First-principles data

* Pd₃Ga₇ (Im3̄m, #229), r²SCAN geometry: PBEsol + Boltzmann transport with a constant relaxation time (remark: the same calculation in r2SCAN missed its lab check on Hall coefficients for a constant mean free path; the mean Hall coefficient's sign depends on the scattering that is assumed) initial slope dρ_H/dB of the ordinary Hall resistivity at 295 K (negative if electron-like) -0.423 ×10⁻¹⁰ m³/C
* amorphous In-Ga-Zn oxide (In:Ga:Zn = 5:1:3), O atom (bonded to 1 In, 1 Ga and 2 Zn; 3.30 Å from the defect) at interstitial H (charge +1; as a hydroxyl; nearest metals In at 2.6 Å, Zn at 2.6 Å, In at 2.6 Å, In at 2.6 Å and In at 2.7 Å): r2SCAN (remark: such values missed their lab check; a learned potential made the glass; the sign means little, as η is near 1) ¹⁷O QCC (C_Q) -2.09 MHz, electric-field-gradient (EFG) asymmetry η 0.91
* Si₃N₄ (amorphous, surface NH₂: 4.3 nm⁻², surface NH: 4.3 nm⁻²), band of the rock of NH2 bonded to Si (the higher in wavenumber of 2 such; one mode per cell), cell area 1.2 nm²: r2SCAN+rVV10 (remark: not checked against measurements; one small patch, and a learned potential made the glass) IR band intensity per simulation cell (electric field along the surface normal) 5.5 km/mol
* amorphous In-Ga-Zn-O (In:Ga:Zn = 3:1:1), O atom (bonded to 2 In and 1 Ga; 3.27 Å from the defect) at an O vacancy (charge 0; the missing O was bonded to 3 In and 1 Ga; nearest metals In at 1.7 Å, Ga at 1.7 Å, In at 2.6 Å, In at 2.8 Å and In at 3.5 Å): r2SCAN (remark: not checked against measurements; a learned potential made the glass; with the core hole its sign may differ) initial-state O 1s core-level shift (CLS) from the mean O binding energy in the defect-free film 0.12 eV, initial-state chemical shift of the O 1s XPS binding energy from the same atom's defect-free value 0.18 eV
* tetragonal (P42/nmc) HfO2 with V on 3.12% of the cation sites and N on 1.56% of the anion sites, stress-free, one quasi-random Hf31VO63N cell: LDA (remark: not checked against measurements; the tetragonal cell is distorted, and is tetragonal only on average) average high-frequency dielectric constant ε_∞ 5.27
* an O vacancy near the interface of SiO2 on Si3N4, 1.5 Å into the amorphous SiO2 from interface 1, at a site bonded to 2 Si: TASK (remark: one site in one model; includes a wider rearrangement of the stack; the carrier is trapped on other atoms nearby; not converged with the cell's size; the same calculation in HSE06 missed its lab check) effective correlation energy U_eff at charge state +1 -2.05 eV
* Si, N_Si-Cᵢ pair, charge -1, C1 symmetry, local vibrational mode: the 5th highest of 5: r2SCAN harmonic wavenumber ν̃ 584 1/cm, ω_harm (¹²C → ¹³C at the defect's C) 568 1/cm, wavenumber ν̃ in the harmonic approximation (Si-30 replacing one Si-28 atom 2.00 Å away from the defect's C) 582 1/cm
* bare Mo(110), reaction Mo(NtBu)2(NMe2)2 → Mo(NtBu)2(NMe2)* + NMe2* (Mo(NtBu)2(NMe2)2 = bis(tert-butylimido)bis(dimethylamido)molybdenum) at a full inhibitor layer of acetic acid (bound by AcOH → C2H3O* + O* + ½ H2; 3.9 per nm²), 1.54 nm² cell, gas at 10 Pa: transition-state theory on optB88-vdW//r2SCAN+rVV10 (remark: not checked against measurements; from a constrained structure, not a true saddle; the product can fall back, so it assumes a further step that takes 1 s; with estimated vibrations) log10 of the net rate per site in s⁻¹ at 150 °C, ignoring competing reactions -25.0, log10 of the net rate per site in s⁻¹ at 250 °C, ignoring competing reactions -23.9, log10 of the net rate per site in s⁻¹ at 350 °C, ignoring competing reactions -23.2
* amorphous SiO₂ with a surface OH density of 4.1 nm⁻², band of the antisymmetric Si-C stretch of CH3 bonded to Si (mixed with the rock of CH3 bonded to Si; skeletal bend at Si bonded to two C, N and O; one mode per cell) at the reacting site before the step O-H* + O-SiMe2(NMe2)* → (O)2SiMe2* + HNMe2 (earlier: SiMe2(NMe2)2 binds at O-H and loses NMe2 as HNMe2), cell area 1.5 nm²: PBEsol (remark: not checked against measurements; one small patch, and a learned potential made the glass; rough, from few k-points) I_IR per cell (in-plane, x + y) 250 km/mol
* NH₂ on unpassivated, bare Ir(111), associative (non-dissociative) adsorption at 0.98 nm⁻²: r2SCAN+rVV10 q_ads (Bader, net) -0.22 e, ΔΦ_ads -0.60 eV, adsorbate magnetic moment, Hirshfeld spin analysis, magnitude 0.00 μB
* a-HfO₂ (6.7 OH/nm²), C atom (bonded to 3 C) of intact adsorbed benzaldehyde, θ = 0.84 nm⁻²: PBEsol ΔSCF on r2SCAN+rVV10 geometries (remark: its lab check passed, but had no case like this; one small patch, and a learned potential made the glass) binding energy E_b of the carbon 1s level with respect to the vacuum level of the surface without adsorbates (calibrated to one measured line) 290.16 eV
* a-InZnO (In:Zn = 1:2), H atom (neighbours Zn at 1.68 Å (which has 4 O), In at 2.39 Å (5 O); nearest O at 2.44 and 2.60 Å) with the most spin in its sphere at interstitial H (charge 0; as H on metal; nearest metals Zn at 1.7 Å, In at 2.4 Å, Zn at 2.8 Å, In at 2.9 Å and Zn at 3.1 Å): r2SCAN (remark: a learned potential made the glass; the structure isn't a minimum in HSE06; this form is never the stable one in HSE06) ¹H Fermi contact hyperfine coupling 731 MHz, principal value of A(¹H) with the smallest magnitude 729 MHz, middle eigenvalue of the ¹H hyperfine matrix (ordered by magnitude) 730 MHz, largest-magnitude principal value of the ¹H hyperfine tensor 733 MHz
* an extra Li atom in amorphous SnO2, charge +1, mean over cells: HSE06 on r2SCAN geometries (remark: not checked against measurements; a learned potential made the glass; may be too low, as a lower state was found) diffusion barrier for 10 Å of travel starting at the global-minimum site 1.61 eV
* amorphous In-Ga-Zn oxide (In:Ga:Zn = 2:2:1), O atom (bonded to 2 In and 1 Ga at 1.84 to 2.15 Å), defect-free, quenched sample 4: LAK on r2SCAN geometries (remark: such values missed their lab check; a learned potential made the glass) ¹⁷O QCC (C_Q) 4.48 MHz
* Cu (Fm3̄m, #225), atomic selenium adsorbed on the (111) surface, unreconstructed vicinal (332), close-packed B-type steps (triangular microfacet), terrace width 11.7 Å, one Se per 7.6 Å of step length, Se at a step site bound to 2 step-edge Cu: PBEsol (remark: not checked against measurements; on a coarse k-mesh; may be a saddle) energy relative to the most stable step site 0.89 eV
* gas-phase dissociative electron attachment e⁻ + TaMeCl2 → TaCl2⁻ + CH3: ωB97M-V//ωB97X-D3(BJ) (remark: not checked against measurements; a ground state's spin is unsure) thermodynamic threshold energy at 0 K 1.41 eV
* monoclinic (P21/c) Hf0.75Zr0.25O2 with La on 12.5% of the cation sites and compensating vacancies on 3.12% of the O sites, stress-free, one quasi-random Hf21Zr7La4O62 cell: HSE06 mean static relative permittivity at constant strain 18.8, minimum principal value of the static relative permittivity tensor at fixed strain 16.5, intermediate principal clamped static permittivity ε^S 19.2, greatest principal value of the static relative permittivity tensor at zero strain change 20.9
* Si substituting for Co at the coincidence interface of Si-terminated CoSi2(111) with Ti(0001), a single antisite atom per 0.86 nm², 7:12 in-plane cell ratio, misoriented by 10.9°, Ti strained -2.2%/-2.2%: PBEsol (remark: not checked against measurements; an idealized interface, with no sites tried inside the Ti; the partner has distorted; the interface was relaxed in a higher electronic state) E_seg,min (from a substitutional site in bulk CoSi₂, negative if bound) -0.40 eV
* Co (Fm3̄m, #225), freestanding (100) thin film (t = 0.69 nm), 4 ML, T = 300 K, I ∥ [011]: PBEsol (remark: not checked against measurements; a lower magnetic state may have been missed) ballistic electrical conductance per unit transverse length 14.1 G₀/nm, specific ballistic conductance G_b/A 1.58 ×10¹⁵ S/m², area-normalized ballistic conductance relative to bulk 0.949, σ/σ_bulk (same constant τ) 0.945, majority-spin ballistic conductance fraction G_maj/(G_maj + G_min) 36 %
* Si₂H₆/hydroxylated m-ZrO₂(1̄11), bridging OH density 4.5 nm⁻², associative (non-dissociative) adsorption at 0.75 nm⁻²: r2SCAN+rVV10 (remark: a bond of the surface opens) shortest interfacial H-Zr bond, adsorbate H to substrate Zr 2.04 Å, shortest interfacial Si-O bond, adsorbate Si to substrate O 1.85 Å, largest Si-H bond length change upon adsorption 0.186 Å, largest change in d(Si–Si) from the free to the adsorbed molecule 0.041 Å
* amorphous In-Ga-Zn oxide (In:Ga:Zn = 2:1:1), O atom (bonded to 1 In, 2 Ga and 1 Zn; to 2 Ga and 1 Zn without the defect; 3.22 Å from the defect) at an O vacancy holding two H (charge +2; as one H on metal and a hydroxyl; the missing O was bonded to 2 Ga and 1 Zn; nearest metals Ga at 1.8 Å, Ga at 1.9 Å, Zn at 2.1 Å, Ga at 2.5 Å and Ga at 3.7 Å): LAK on r2SCAN geometries (remark: such values missed their lab check; a learned potential made the glass) ¹⁷O QCC (C_Q) -3.42 MHz
* transition state for the gas-phase ligand-exchange reaction TaF₅ + Al(CH₃)₃ → Ta(CH₃)F₄ + Al(CH₃)₂F, S = 0 pathway, step 2 of 2: ωB97X-D3(BJ) Al-F bond distance (bond that forms during the reaction) 1.75 Å, Mayer bond order (MBO) of the Al–F bond created during the reaction 0.72
* tetragonal rutile SnO₂, Mg_Sn defect, charge state -2, free-carrier scattering neglected, defect concentration 1 × 10²⁰ cm⁻³: r2SCAN + T-matrix and Boltzmann transport (remark: this method missed its lab check on dopants that give free carriers; the defect's scattering is probably a little low) mode-averaged phonon-defect scattering rate at ν = 1.5 THz 0.89 ns⁻¹, mode-averaged phonon-defect scattering rate at ν = 2 THz 2.7 ns⁻¹, mode-averaged phonon-defect scattering rate at ν = 3 THz 20 ns⁻¹, mode-averaged phonon-defect scattering rate at ν = 4 THz 50 ns⁻¹, mode-averaged phonon-defect scattering rate at ν = 6 THz 89 ns⁻¹, mode-averaged phonon-defect scattering rate at ν = 8 THz 78 ns⁻¹
* gaseous SiHClI, name: chloroiodosilyl radical: ωB97M-V//ωB97X-D3(BJ) (remark: not checked against measurements) vertical ionisation energy (VIE) 8.44 eV, vertical electron affinity EA_v 1.75 eV, EA_ad 2.68 eV, VDE (anion) 3.27 eV